Relaxed structures from a DFT study of MgCp2 adsorbed on a free monolayer of MoS2

They can include metastable forms and reference structures, such as a clean host or a free molecule. Learned potentials proposed many of the starting structures, and made any amorphous part.

A slab (C10H10MgMo16S32), relaxed in r2SCAN+rVV10 with the first atom held:
69
Lattice="12.6927 0 0 -6.3464 10.9922 0 0 0 24" pbc="T T F"
S 1.587 0.916 5
S 4.76 0.916 5.002
S 7.932 0.915 5.001
S 11.106 0.917 4.997
S 0 3.666 5
S 3.172 3.664 4.999
S 6.348 3.663 4.999
S 9.52 3.666 5
S -1.586 6.413 5.003
S 1.586 6.413 5.002
S 4.76 6.413 4.997
S 7.934 6.413 5.001
S -3.172 9.161 5.003
S 0 9.161 5.004
S 3.172 9.161 5
S 6.347 9.161 5
Mo 0 1.833 6.553
Mo 3.174 1.833 6.556
Mo 6.347 1.833 6.557
Mo 9.519 1.833 6.553
Mo -1.586 4.58 6.557
Mo 1.587 4.58 6.557
Mo 4.76 4.579 6.552
Mo 7.933 4.58 6.556
Mo -3.173 7.329 6.558
Mo 0.001 7.329 6.559
Mo 3.174 7.329 6.554
Mo 6.347 7.329 6.554
Mo -4.76 10.077 6.556
Mo -1.586 10.077 6.559
Mo 1.587 10.077 6.558
Mo 4.76 10.077 6.554
S 1.587 0.918 8.111
S 4.76 0.918 8.113
S 7.935 0.917 8.113
S 11.105 0.919 8.103
S 0 3.663 8.112
S 3.175 3.665 8.111
S 6.346 3.666 8.112
S 9.519 3.663 8.112
S -1.587 6.412 8.114
S 1.589 6.412 8.113
S 4.759 6.409 8.103
S 7.933 6.412 8.111
S -3.174 9.161 8.114
S 0.001 9.161 8.114
S 3.176 9.161 8.113
S 6.345 9.161 8.112
H 6.258 7.172 10.537
H -0.075 0.282 10.585
H 3.568 7.184 10.747
H 9.928 0.268 10.775
C 12.043 0.235 11.498
C 5.688 7.201 11.455
C 10.627 0.228 11.599
C 4.273 7.207 11.566
Mg 5.062 9.205 12.452
C 12.576 0.192 12.811
C 6.23 7.217 12.765
C 3.943 7.226 12.945
C 10.287 0.182 12.975
H 7.281 7.205 13.016
H 0.932 0.199 13.069
H 9.286 0.178 13.38
H 2.945 7.222 13.358
C 11.491 0.161 13.723
C 5.152 7.232 13.685
H 11.568 0.137 14.8
H 5.237 7.235 14.762

A slab (C10H10MgMo16S32), relaxed in r2SCAN+rVV10 with the first atom held:
69
Lattice="12.6927 0 0 -6.3464 10.9922 0 0 0 24" pbc="T T F"
S 1.587 0.916 5
S 4.762 0.918 5.002
S 7.933 0.919 5.004
S 11.104 0.918 5.002
S -0.002 3.666 4.994
S 3.176 3.666 4.994
S 6.349 3.667 5.002
S 9.518 3.667 5.002
S -1.588 6.417 5.001
S 1.587 6.42 4.997
S 4.761 6.417 5.002
S 7.933 6.415 5.005
S -3.173 9.163 5.004
S 0 9.164 5.003
S 3.173 9.164 5.003
S 6.347 9.162 5.004
Mo 1.587 4.584 6.546
Mo 0.001 1.834 6.553
Mo 3.173 1.834 6.553
Mo 6.347 1.836 6.559
Mo 9.52 1.836 6.559
Mo -1.587 4.583 6.554
Mo 4.761 4.583 6.553
Mo 7.933 4.582 6.56
Mo -3.173 7.331 6.559
Mo 0 7.331 6.556
Mo 3.173 7.331 6.557
Mo 6.347 7.331 6.56
Mo -4.76 10.079 6.559
Mo -1.587 10.079 6.558
Mo 1.587 10.08 6.559
Mo 4.76 10.079 6.559
S 1.586 0.922 8.113
S 4.759 0.919 8.112
S 7.933 0.92 8.115
S 11.108 0.92 8.112
S 0.005 3.668 8.099
S 3.17 3.67 8.1
S 6.344 3.668 8.115
S 9.523 3.668 8.116
S -1.586 6.414 8.112
S 1.587 6.411 8.11
S 4.759 6.413 8.113
S 7.933 6.414 8.116
S -3.173 9.163 8.115
S 0 9.162 8.114
S 3.173 9.162 8.114
S 6.347 9.163 8.115
H 3.384 2.078 10.556
H -0.655 2.401 10.692
H -0.314 5.077 10.693
H 3.737 4.737 10.831
C 3.434 2.623 11.488
C -0.548 3.032 11.564
C 3.619 4.023 11.633
C -0.368 4.44 11.564
Mg 1.531 3.485 12.5
C 3.343 2.056 12.784
C -0.581 2.595 12.912
C -0.291 4.871 12.912
H 3.211 1.008 13.009
C 3.642 4.318 13.019
H -0.717 1.577 13.245
H -0.167 5.891 13.245
H 3.781 5.296 13.457
C 3.472 3.103 13.73
C -0.423 3.731 13.745
H 3.454 2.994 14.805
H -0.414 3.73 14.825
